Simulation summary

We ran HSE06 on the (110) surface of Au8Ag3In2 [Cmmm] (21.0 Å film) (remark: doubtful: it includes the strain energy of another functional's geometry) and found that its specific surface energy is 0.7 J/m2.
We ran HSEsol on ScPtIn₂(001) surface [Cmcm, #63] (11.4 Å thick) (remark: doubtful: it includes the strain energy of another functional's geometry) and found that its specific surface energy is 1.5 J/m2.
When Zr₃Rh₂AuAl₃(101̄0) surface [P6̄2m, #189] (18.8 Å thick) is calculated with WC (remark: doubtful: it includes the strain energy of another functional's geometry), the specific surface energy is 2.3 J/m2.
When YScCu₂Ga₂(112̄0) surface [P3̄m1, #164] (6.4 Å thick) is calculated with r2SCAN, the specific surface energy is 1.7 J/m2.
We ran PET-OMat-S (machine-learned potential) on ZrNbCAs(112̄0) surface [P3̄m1, #164] (5.0 Å thick) and found that its specific surface energy is 2.0 J/m2.
When LaRhPtAl₂(100) surface [P4/nmm, #129] (8.7 Å thick) is calculated with PBEsol, the specific surface energy is 1.5 J/m2.
We ran HISS on Ni₃Ge₄(001) surface [C2/m, #12] (4.7 Å thick) (remark: doubtful: it includes the strain energy of another functional's geometry) and found that its specific surface energy is 1.2 J/m2.
We ran SevenNet-0 (machine-learned potential) on the (010) surface of LaNbO4 [P2/c] (17.0 Å film) and found that its specific surface energy is 0.8 J/m2.
When In₆PSb₅(100) surface [C2, #5] (13.6 Å thick) is calculated with PBEsol, the specific surface energy is 0.4 J/m2.
When Ca₄AuAgN₂(010) surface [Amm2, #38] (5.3 Å thick) is calculated with r²SCAN+D3(BJ)-ATM, the specific surface energy is 1.4 J/m2.
We ran PBEsol on VCr(110) surface [Imma, #74] (3.5 Å thick) (remark: doubtful) and found that its specific surface energy is 3.3 J/m2.
We ran HSE06 on Mg₂ZrRh(100) surface [I4/mmm, #139] (6.4 Å thick) (remark: doubtful: it includes the strain energy of another functional's geometry) and found that its specific surface energy is 1.3 J/m2.
We ran PET-MAD-S 1.6 (machine-learned potential) on the (10-10) surface of Sc6PtTe2 [P-62m] (20.1 Å film) and found that its specific surface energy is 0.9 J/m2.
When Nb₃Ru(110) surface [Cmcm, #63] (10.4 Å thick) is calculated with mBEEF (remark: doubtful: it includes the strain energy of another functional's geometry), the specific surface energy is 2.9 J/m2.
When Ta₅W₂(0001) surface [R3̄m, #166] (13.0 Å thick) is calculated with HSE06 (remark: doubtful: it includes the strain energy of another functional's geometry), the specific surface energy is 3.6 J/m2.
We ran LDA on Sn₅BiSe₆(010) surface [C2/m, #12] (18.6 Å thick) (remark: doubtful: it includes the strain energy of another functional's geometry) and found that its specific surface energy is 0.5 J/m2.
When the (100) surface of ScCoH3 [Cmcm] (5.2 Å film) is calculated with LDA (remark: doubtful), the specific surface energy is 2.2 J/m2.
When chromium diphosphide(100) surface [C2/m, #12] (17.6 Å thick) is calculated with HSE06 (remark: doubtful: it includes the strain energy of another functional's geometry), the specific surface energy is 1.7 J/m2.
When the (101) surface of Pd4Bi3 [I4/mmm] (3.5 Å film) is calculated with PBEsol, the specific surface energy is 0.8 J/m2.
We ran HSE06 on LuAuSi(112̄0) surface [P6̄m2, #187] (4.3 Å thick) (remark: doubtful: it includes the strain energy of another functional's geometry) and found that its specific surface energy is 1.5 J/m2.
When FePt₄(100) surface [I4/m, #87] (12.2 Å thick) is calculated with EAM (force field), the specific surface energy is 2.9 J/m2.
We ran SevenNet-l3i5 (machine-learned potential) on MnP-type nickel germanide(010) surface (3.4 Å thick) and found that its specific surface energy is 0.8 J/m2.
When the (001) surface of CdHfF6 [Fm-3m] (12.6 Å film) is calculated with PBEsol, the specific surface energy is 0.3 J/m2.
When Sc₄RhAu₂Ag(112̄0) surface [R3̄m, #166] (9.4 Å thick) is calculated with HSE03 (remark: doubtful: it includes the strain energy of another functional's geometry), the specific surface energy is 1.2 J/m2.
When Au₂Cu₂SnBi(100) surface [I4mm, #107] (8.4 Å thick) is calculated with r²SCAN+rVV10, the specific surface energy is 1.0 J/m2.
We ran r2SCAN on ScAu₅(101̄0) surface [P6̄2m, #189] (4.3 Å thick) and found that its specific surface energy is 1.1 J/m2.
We ran PET-OMat-S (machine-learned potential) on the (110) surface of KAgC2 [P4/mmm] (14.9 Å film) and found that its specific surface energy is 0.1 J/m2.
We ran r²SCAN+SOC on the (110) surface of GeSiC [I41md] (3.6 Å film) (remark: doubtful: it includes the strain energy of another functional's geometry) and found that its specific surface energy is 1.4 J/m2.
When anticotunnite lithium oxide(010) surface (7.7 Å thick) is calculated with HSE06, the specific surface energy is 0.9 J/m2.
When the (11-20) surface of Zr2GaN [R3m] (9.7 Å film) is calculated with TM (remark: doubtful: it includes the strain energy of another functional's geometry), the specific surface energy is 2.1 J/m2.
We ran SevenNet-l3i5 (machine-learned potential) on Mg₃Rh₂NiIn₃(101̄0) surface [P6̄2m, #189] (6.5 Å thick) and found that its specific surface energy is 0.9 J/m2.
We ran r2SCAN on W₃CrB₄(100) surface [Imm2, #44] (7.7 Å thick) and found that its specific surface energy is 3.9 J/m2.